Simulation summary

With PBEsol, we obtain for NaLaRuH6 (F-43m, No. 216) (+6.75% shear deformation between [001] and [110]) a calculated energy band gap of 2.17 eV. With HSE06, we obtain for TiVO4 (Pnc2, No. 30) a net spin moment of 0.17 Bohr magnetons per atom.